With r2SCAN, we obtain for the (10-10) surface of Ce2CoSi3 (space group P6/mmm) (ending in half a plane of Ce over 2 Si) an E_vac − E_F of 2.63 eV.
Calculations on the (001) surface of orthorhombic CoMo2B2 (space group Immm, No. 71) (terminated by CoB2 over Mo) with r2SCAN yield an E_vac − E_F of 5.10 eV.
With r2SCAN, we obtain for the (001) surface of orthorhombic Zr6ON2 (space group Pnnm, No. 58) (terminated by Zr2O over Zr2N) an E_vac − E_F of 2.98 eV.
With r2SCAN, we obtain for the (0001) surface of trigonal Zr6CO (space group P-31c, No. 163) (terminated by half a plane of O over 3 Zr) an E_vac − E_F of 4.06 eV.
With r2SCAN, we obtain for the (0001) surface of rhombohedral Hf3Y5N8 (space group R-3m, No. 166) (terminated by half a plane of Y over 4 N) an E_vac − E_F of 3.47 eV.
Calculations on the (100) surface of tetragonal In5YCa4 (space group P4/mmm, No. 123) (terminated by Ca4Y over 5 In) with r2SCAN yield an E_vac − E_F of 2.88 eV.
With r2SCAN, we obtain for the (100) surface of orthorhombic Nb2Si (space group Pnma, No. 62) (terminated by half a plane of Si over Nb) an E_vac − E_F of 4.56 eV.
With r2SCAN, we obtain for the (001) surface of tetragonal SnCrRh2 (space group I4/mmm, No. 139) (terminated by CrSn over 2 Rh) an E_vac − E_F of 4.18 eV.
With r2SCAN, we obtain for the (001) surface of orthorhombic Mo2W (space group Fmmm, No. 69) (terminated by Mo over W) an E_vac − E_F of 4.57 eV.
Calculations on the (101) surface of GdPd2Si (space group Pnma) (ending in Gd over Gd and Pd2Si) with r2SCAN yield an E_vac − E_F of 3.03 eV.
With r2SCAN, we obtain for the (10-10) surface of hexagonal Ru19La5P12 (space group P-62m, No. 189) (terminated by half a plane of Ru over LaRu3P2) an E_vac − E_F of 3.73 eV.
With r2SCAN, we obtain for the (01-12) surface of rhombohedral Co3ZrB2 (space group R-3m, No. 166) (terminated by Zr over CoB2) an E_vac − E_F of 4.18 eV.